Calculated properties

bare Ru(0001), reaction HfCp(NMe2)3 → C11H22HfN3* + H* (by C-H scission; HfCp(NMe2)3 = (cyclopentadienyl)tris(dimethylamido)hafnium) at a full inhibitor layer of butyl(dimethylamino)dimethylsilane (bound by SiMe2(nBu)(NMe2) → SiC8H20N* + ½ H2; 1.9 per nm²), 1.57 nm² cell
functional: r²SCAN+rVV10
remark: not checked against measurements; the inhibitors move aside, over an unknown barrier
saddle-point energy relative to the isolated reactants: 0.60 eV
activation barrier from the adsorbed state: 1.37 eV
ΔETS = ETS(with inhibitor) − ETS(without inhibitor), best site on each surface: 3.65 eV

Cu2O(100) with 5.6 bridging OH per nm² (a model of copper's native oxide), carrying the product of O-H* + RuCpEt(CO)2 → O-RuEt(CO)2* + CpH, H2 adsorbed, 1.43 nm² cell, gas at 10 Pa
functional: transition-state theory on optB88-vdW//r²SCAN+rVV10
remark: not checked against measurements; the precursor's own reaction is doubtful
log10 θeq of the intact molecule at 250 °C, neglecting reactions: -7.6

bare TiN(100), reaction [C4H6O2]H* + RuO4 → [C4H6O2]ORuO2(OH)* at a full inhibitor layer of butanoic acid (bound by nPrCOOH → C4H7O2* + ½ H2; 5.6 per nm²), 1.78 nm² cell, gas at 10 Pa
functional: transition-state theory on r²SCAN+rVV10
remark: not checked against measurements; an unconfirmed saddle; each molecule is taken to wait as the bound ion; the adsorbed precursor is ionized, so this holds only at about one per cell; with estimated vibrations
Arrhenius activation energy of the surface reaction starting from the adsorbed state at 250 °C: 1.33 eV
base-10 logarithm of the Arrhenius A factor for reaction from the adsorbed precursor state in s⁻¹ at 250 °C: 10.8
log10(k/s⁻¹) from the adsorbed state at 250 °C: -2.1
lg(rf / s⁻¹) per site, reverse reaction excluded, T = 250 °C: -2.3

amorphous HfO2 surface bearing 6.7 OH groups per nm², reaction O-H* + Hf(NO3)4 → O-Hf(NO3)3* + HNO3 at a full inhibitor layer of (dimethylamino)trimethylsilane (bound by SiMe3(NMe2) + H* → SiC3H9* + C2H7N; 2.5 per nm²), less one molecule per cell,, supercell area of 1.19 nm²
functional: rev-vdW-DF2//r²SCAN+rVV10
remark: not checked against measurements; from a constrained structure, not a true saddle; one patch of a glass that a learned potential made; the true top may be higher
saddle-point energy relative to the isolated reactants: -0.39 eV
activation barrier from the adsorbed state: 1.26 eV
ΔETS = ETS(with inhibitor) − ETS(without inhibitor), best site on each surface: 0.75 eV

a-Si3N4 with an areal density of 4.3 per nm² for NH2 and 4.3 per nm² for NH, Si(NCO)4 adsorbed, supercell area of 1.16 nm²
functional: ωB97M-V//r²SCAN+rVV10
remark: not checked against measurements; one patch of a glass that a learned potential made; the slab has a lower form
non-dissociative adsorption energy (negative if bound): -1.07 eV

W (110), bare, reaction [C2H3O2]* + Hf(MeCp)2Me2 → Me* + [C2H3O2]Hf(MeCp)2Me* (Hf(MeCp)2Me2 = dimethylbis(methylcyclopentadienyl)hafnium) at a full inhibitor layer of acetic acid (bound by AcOH → C2H3O2* + ½ H2; 7.4 per nm²), less one molecule per cell,, 1.48 nm² surface unit cell, gas-phase pressure of 10 Pa
functional: transition-state theory on r²SCAN+rVV10
remark: not checked against measurements; from a constrained structure, not a true saddle; its electronic state is in doubt; with estimated vibrations
base-10 logarithm of the Arrhenius A factor for reaction from the adsorbed precursor state in s⁻¹ at 250 °C: 11.3
log10(k/s⁻¹) from the adsorbed state at 250 °C: -25.9

Cu (111), bare, Si(NCO)4 adsorbed on a full inhibitor layer of butanethiol (bound by BuSH → C4H9S* + ½ H2; 6.1 per nm²), less one molecule per cell,, supercell area of 1.48 nm²
functional: transition-state theory on optB88-vdW//r²SCAN+rVV10
remark: not checked against measurements; with estimated vibrations
Arrhenius desorption activation energy of the intact molecule at 250 °C: 0.83 eV
log10 of the rate coefficient for molecular desorption in s⁻¹ at 150 °C: 7.8
log10 of the rate coefficient for molecular desorption in s⁻¹ at 250 °C: 9.7
log10 of the rate coefficient for molecular desorption in s⁻¹ at 350 °C: 11.0

amorphous Al2O3 with 7.2 OH per nm², reaction C4H10O3P* + H2O → BuPO3H2 + OH* at a full inhibitor layer of butylphosphonic acid (bound by BuPO3H2 + OH* → PC4H10O3* + H2O; 5.4 per nm²), 1.11 nm² cell, gas at 10 Pa
functional: transition-state theory on r²SCAN+rVV10
remark: this method missed its lab check on layers' densities and losses; an upper limit; one patch of a glass that a learned potential made; other bonds change too; the loss may only thin the layer; the reference surface relaxed to a lower form; the slab has a lower form
log10(r_net / s⁻¹) per site at 150 °C, competing reactions neglected: -9.2
log10(r_net / s⁻¹) per site at 250 °C, competing reactions neglected: -6.0
log10(r_net / s⁻¹) per site at 350 °C, competing reactions neglected: -4.7
log10(r_net / s⁻¹) per site at 450 °C, competing reactions neglected: -4.0